transition-state theory on PBEsol gives a single Mo adatom on W(110) with Cr in a quarter of its top layer (remark: not checked against measurements; the added element's arrangement is assumed) a rate per path of hopping in the easiest direction (25 °C) of 1.3e-11 s⁻¹, a rate per path of hopping in the easiest direction (100 °C) of 6.1e-07 s⁻¹, a rate per path of hopping in the easiest direction (250 °C) of 0.13 s⁻¹ and a rate per path of hopping in the easiest direction (400 °C) of 110 s⁻¹. r2SCAN-D4//ωB97X-D3(BJ) gives gaseous Mo(O)Et⁻ (triplet, anion of: ethyloxomolybdenum) (remark: the singlet is spin-contaminated, so the true gap is probably about twice this; a ground state's spin is unsure) an electronic energy of the singlet relative to the triplet of 0.11 eV.